{"formula": "TiPt4Se5Te5", "sg": "P3m1", "xc": "HSEsol", "maximum spin magnetic moment on a single atom [μ_B]": 0.023}
{"formula": "Pd2AuSnSb", "sg": "P3m1, #156", "case": "neutral Au_Sb center, supercell size: 30 atoms, reference: pure elements", "xc": "r2SCAN+SOC", "remark": "doubtful: it includes the strain energy of another functional's geometry", "formation energy [eV]": 0.1}
{"formula": "Sc3Zn9Al2", "sg": "C2/m, #12", "case": "Nb_Sc center (12-fold site), 1/6 substitution", "xc": "DFT (r2SCAN)", "lattice parameter a [Å]": 12.64, "unit-cell edge length b [Å]": 9.217, "cell parameter along the c axis [Å]": 4.062, "mean distance between the dopant and its 12 nearest neighbours [Å]": 3.014, "per-atom volume change ΔV/V0 [%]": -1.462}
{"formula": "FrOsF6(11-20) surface", "sg": "R-3, #148", "case": "4.0 Å thick film", "xc": "r2SCAN+D3(BJ)-ATM", "electron affinity [eV]": 4.9}
{"formula": "SrCaCo4GaB3", "sg": "C2, #5", "xc": "DFT (r2SCAN)", "average nearest-neighbor distance around Ga (CN = 4) [Å]": 2.263, "average nearest-neighbor distance around B (CN = 4) [Å]": 2.004}
{"formula": "ordered Sn0.25Ge0.75O2", "sg": "C2, #5", "case": "Bi_Ge center (site 2 of 2), 1/6 substitution", "xc": "BLYP", "remark": "doubtful: it includes the strain energy of another functional's geometry", "ΔE_sub [eV]": 2.7}
{"formula": "magnesium acetylide", "sg": "P42/mnm, #136", "case": "Ge_Mg center, 1/16 substitution", "xc": "BLYP", "remark": "doubtful: it includes the strain energy of another functional's geometry", "ΔE_sub [eV]": 4.1}
{"formula": "Cu2SiS3", "sg": "Cmc21, #36", "case": "Sb_Cu center, 1/12 substitution", "xc": "DFT (LDA)", "remark": "doubtful: it includes the strain energy of another functional's geometry", "ΔE_sub [eV]": 2.9}